First-principles data

crystal, symmetry, system, functional, remark, isotropic ²⁷Al HFCC [MHz], ²⁷Al anisotropic hyperfine constant b (A∥ = a + 2b) [MHz]
2H-aluminum nitride, -, "Hf incorporated on the Al sublattice next to O incorporated on the N sublattice, charge -1, spin 1/2, about Cs symmetry, nucleus: Al with 4 N at 1.86 to 1.90 Å, 3.32 Å from the atom with the most spin, mean of 2 alike", HSE06, the isotropic part lacks core polarization, 27.2, 1.55
alpha-Al2O3, R-3c, "Rh on Al's site, charge -3, spin 1/2, about C1 symmetry, nucleus: Al with 3 O at 1.78 Å, 2.29 Å from the atom with the most spin", r2SCAN on HSE06 geometries, this charge is never the stable one; the isotropic part lacks core polarization, -65.7, -2.12